Calculations on Ba$_2$IrAu$_2$ (Cmcm) with r²SCAN yield a bulk modulus of 49 GPa.
With r2SCAN+rVV10, we obtain for K$_2$VSbSe$_2$S$_3$ (Pm) a magnetic moment of 0.0 μB per atom.